The reaction Si-H* + SiHCl3 → Si-Cl* + SiH2Cl2 (ligand's swap with surface hydrogen) on Si(100)-(2×1), with one H on each dimer atom (1.18 nm² cell) was studied in HSE06-D3(BJ)//r²SCAN+rVV10 (remark: not checked against measurements), where its energy barrier relative to the adsorbed reactants equals 1.59 eV, its energy of the activated complex with the isolated reactants taken as zero equals 1.12 eV, its ΔE‡_rev (adsorbed products → TS) equals 1.51 eV and its overall kinetic barrier (largest E_later − E_earlier over all pairs of states, counting desorption) equals 1.59 eV.
The reaction NH2* + phenol → OPh* + NH3 on a-Si3N4 with 4.3 NH2/nm² and 4.3 NH/nm² (1.16 nm² surface unit cell) was studied in r²SCAN+rVV10 (remark: this method missed its lab check on barriers; its edge-sharing tetrahedra may be unusually reactive; one patch of a glass that a learned potential made; the slab has a lower form), where its activation energy from the adsorbed state equals 1.25 eV and its transition-state level, with the zero of energy at the separated reactants equals 0.14 eV.